First-principles data

When the (11-20) face of rhombohedral CrLa2O6Zn (#148) (5.5 Å film) is calculated with r²SCAN, the mean nearest-neighbor separation is 1.949 Å, the slab thickness between the outermost nuclei is 5.075 Å and the minimum nearest-neighbour distance is 1.741 Å. When the (10-10) surface of Hf2Ni4ZnIn (P-3m1) (7.2 Å film) is calculated with HSE06 (remark: doubtful: it includes the strain energy of another functional's geometry), the surface energy γ is 2.15 J/m2. We ran optB88-vdW on TaSn3SSe7 (Pm) and found that its ΔE_f is -0.47 eV/atom. We ran PBEsol on a slab cut parallel to the (11-20) plane of Ir2MgZn6 (about 7 Å thick ({10-10} on the underlying hexagonal axes)) and found that its work function Φ is 4.19 eV. When the (110) face of L10 CoNi (6.9 Å film) is calculated with WC, the electronic density of states near the Fermi level (within about 0.2 eV) is 1.292 states/eV per atom, the electron spin polarization in an energy window around E_F is -76.05 % and the highest spin moment of any atom is 1.873 μB. When the (100) surface of Cu8P (I4/mmm) (7.6 Å film) is calculated with r2SCAN+D3(BJ), the surface energy γ is 2.06 J/m2. We ran r²SCAN on Ru_Nb× in orthorhombic Nb2Pd5Ru (#55) (32-atom cell) and found that its electronic density of states near the Fermi level (within about 0.4 eV) is 0.628 states/eV per atom. We ran HSE03 on monoclinic GaInSe3 (#12) and found that its CBM effective mass is 0.16 m0. We ran HSE06 on SnGe5 (Cmc21) and found that its calculated minimum direct band gap is 0.304 eV. We ran PBEsol+DMFT on the (110) face of tetragonal CoPt3 (#123) (5.8 Å film) and found that its maximum long-time d-shell magnetic moment in the paramagnetic phase is 1.854 μB and its largest instantaneous d-shell moment m_inst is 2.010 μB. When a slab cut parallel to the (001) plane of As2Zr3 (about 10 Å thick, with Hf for the outermost Zr) is calculated with r²SCAN, the work function Φ is 4.05 eV. We ran rMS-RPBEl on Te_As (site 4 of 4) in rhombohedral AlAs4B3 (#160) (1 in 16) (remark: doubtful: it includes the strain energy of another functional's geometry) and found that its energy of substitution is 1.91 eV. We ran HSE06 on TiCoSi (P4/nmm) and found that its electronic density of states near the Fermi level (within about 0.4 eV) is 0.476 states/eV per atom. We ran PBEsol on orthorhombic Hf6VZn5 (#65) and found that its cell parameter a is 4.635 Å, its cell parameter along the b axis is 13.87 Å, its c-axis lattice parameter is 6.479 Å, its density ρ is 11.55 g/cm^3, its mean nearest-neighbor separation is 2.796 Å and its minimum nearest-neighbour distance is 2.776 Å. We ran LDA on Si_Pt in cubic AlPt3 (#221) (16.7% Si) and found that its electronic density of states near the Fermi level (within about 0.4 eV) is 0.408 states/eV per atom. We ran r²SCAN on V_Au× in cubic AuLa4Pt3 (#221) (32-atom cell) and found that its electronic density of states near the Fermi level (within about 0.4 eV) is 0.556 states/eV per atom. When the (100) face of tetragonal ordered Cd0.2Zn0.8Te (#82) (19.4 Å film) is calculated with r²SCAN, the VBM depth below vacuum is 5.49 eV. When the (010) face of orthorhombic CCsNSe (#62) (9.5 Å film) is calculated with r²SCAN, the electron affinity (EA) is 1.03 eV. When V_La× (site 5 of 5) in tetragonal InLa14Sn (#123) (32-atom cell) is calculated with r²SCAN, the electronic density of states near the Fermi level (within about 0.4 eV) is 1.286 states/eV per atom. When the (001) face of tetragonal ordered Ge0.5Si0.5O2 (#113) (5.6 Å film) is calculated with r²SCAN, the VBM depth below vacuum is 8.38 eV. We ran MEAM (force field) on tetragonal Co4FeMn5 (#123) and found that its incompressibility is 173 GPa. When monoclinic C5Ta3V2 (#12) is calculated with PBEsol, the lowest zone-center optical phonon frequency (negative if imaginary) is 123.4 cm⁻¹. We ran LDA on a neutral N vacancy (site 4 of 4) in InAl2N3 (R3) (24-atom cell) and found that its calculated widest band gap in the vicinity of the Fermi level is 2.264 eV and its calculated HOMO-LUMO gap is 0.000 eV. We ran PBEsol on the (100) face of orthorhombic CuNi3 (#44) (4.9 Å film) and found that its net magnetic moment μ is 0.47 μB per atom.